With r2SCAN, we obtain for a hydrogen–magnesium defect pair (H_i–Mg_Si) in α-quartz SiO2 (P3221) (net spin moment: 1 μB for charge -2, 0 μB for charge -3) (remark: one charge is never the lowest (negative U); the pair isn't bound at some charges; an unsure charge correction; one vibration describes it poorly; such values missed their lab check) an electron–phonon coupling strength (Huang–Rhys factor) in charge state -2, from the geometry of charge state -3 of 73, an energy of the effective phonon mode at charge -2, 1D configuration coordinate for the -2/-3 transition of 33 meV, an electron–phonon coupling strength (Huang–Rhys factor) in charge state -3, from the geometry of charge state -2 of 45, an energy of the effective phonon mode at charge -3, 1D configuration coordinate for the -2/-3 transition of 62 meV and a 0 K emission peak width (FWHM) for capture of a VBM hole by the -3 charge state of 0.54 eV.

Calculations on nitrogen-site oxygen (O_N) in β-Si3N4 (N site, CN = 3 (Si), d_avg = 1.73 Å, M = 0 μB (q = +1), 1 μB (q = 0)) with DD-r²SCAN (remark: one charge is never the lowest (negative U); one vibration describes it poorly; such values missed their lab check) yield an electron–phonon coupling strength (Huang–Rhys factor) in charge state +1, from the geometry of charge state 0 of 45, an energy of the effective phonon mode at charge +1, 1D configuration coordinate for the +1/0 transition of 60 meV, an energy of the effective phonon mode at charge 0, 1D configuration coordinate for the +1/0 transition of 40 meV and a 0 K emission peak width (FWHM) for capture of a VBM hole by the 0 charge state of 0.57 eV.

Calculations on hafnium-site chromium (Cr_Hf) in monoclinic HfO2 (net spin moment: 3 μB for charge -1, 4 μB for charge -2) with HISS (remark: one vibration describes it poorly; such values missed their lab check) yield an electron–phonon coupling strength (Huang–Rhys factor) in charge state -1, from the geometry of charge state -2 of 58, an energy of the effective phonon mode at charge -1, 1D configuration coordinate for the -1/-2 transition of 35 meV, an electron–phonon coupling strength (Huang–Rhys factor) in charge state -2, from the geometry of charge state -1 of 61 and an energy of the effective phonon mode at charge -2, 1D configuration coordinate for the -1/-2 transition of 22 meV.